Within PBEsol, Ni20Mo3B6 in Fm-3m is found to have an energy of formation of -0.3 eV/atom.
Within r2SCAN+rVV10, AlMgSbTe in Pca21 is found to have an energy of formation of -0.6 eV/atom.
Zn2NbTiZr8Sb4 in I-42m was studied in r2SCAN, where its energy of formation equals -0.7 eV/atom.
TiZrB4 in P6/mmm was studied in r2SCAN, where its energy of formation equals -1.1 eV/atom.
Within r2SCAN, P3O6N in P-62c is found to have an energy of formation of -1.8 eV/atom.
VLi17CsSb5S24 in P1 was studied in r2SCAN+rVV10, where its energy of formation equals -1.0 eV/atom.
Within MS2, Be2CuPt in Fm-3m is found to have an energy of formation of -0.5 eV/atom.
Within r2SCAN, HfSc3N in P3m1 is found to have an energy of formation of -0.8 eV/atom.
Within r2SCAN+rVV10, BaTeI in Immm is found to have an energy of formation of -1.7 eV/atom.
SnGa2Ir2 in Pcca was studied in r2SCAN, where its energy of formation equals -0.4 eV/atom.
Within r2SCAN, GaCu2 in P-62m is found to have an energy of formation of -0.1 eV/atom.
LiSc12N6H11F30 in P1 was studied in r2SCAN, where its energy of formation equals -3.1 eV/atom.